{"compound": "Fe3Y", "space_group": "No. 166", "method": "r2SCAN", "magnetization μ_0M (r2SCAN) [T]": 1.21}
{"compound": "MnPo2", "space_group": "No. 205", "method": "r2SCAN", "magnetization μ_0M (r2SCAN) [T]": 0.00}
{"compound": "fct PtCo", "method": "r2SCAN", "magnetization μ_0M (r2SCAN) [T]": 1.07, "self-consistent r2SCAN anisotropy field [T]": 9.4, "self-consistent r2SCAN energy-product limit [kJ/m³]": 227, "self-consistent magnetic hardness factor κ at the r2SCAN level": 2.10}
{"compound": "CoTe", "space_group": "P4/nmm", "method": "r2SCAN", "magnetization μ_0M (r2SCAN) [T]": 0.00}
{"compound": "MnGaPo2", "space_group": "P-3m1", "method": "r2SCAN", "magnetization μ_0M (r2SCAN) [T]": 0.00}
{"compound": "FeTa4Si", "space_group": "No. 124", "method": "r2SCAN", "magnetization μ_0M (r2SCAN) [T]": 0.00}
{"compound": "1T-VSe2", "method": "r2SCAN", "magnetization μ_0M (r2SCAN) [T]": 0.20, "self-consistent r2SCAN anisotropy field [T]": -11.2, "self-consistent r2SCAN energy-product limit [kJ/m³]": 0, "self-consistent magnetic hardness factor κ at the r2SCAN level": 0.00}
{"compound": "CrPoBr", "space_group": "No. 11", "method": "r2SCAN", "magnetization μ_0M (r2SCAN) [T]": 0.00}
{"compound": "Fe2P", "space_group": "No. 189", "method": "r2SCAN", "magnetization μ_0M (r2SCAN) [T]": 1.12, "self-consistent r2SCAN energy-product limit [kJ/m³]": 247}